Computed values

At the rMS-RPBEl level, HfPdCo5Ge4 in Amm2 (remark: doubtful: it includes the strain energy of another functional's geometry) shows a mixing energy relative to Co6HfGe4 and Pd6HfGe4 in the P-6m2 structure of 27.76 meV per atom.

According to DFT (PBEsol), CoPd5HfGe4 in Amm2 (remark: doubtful: the cell and its end members may not have kept one structure) has a mixing energy relative to Co6HfGe4 and Pd6HfGe4 in the P-6m2 structure of 10.60 meV per atom.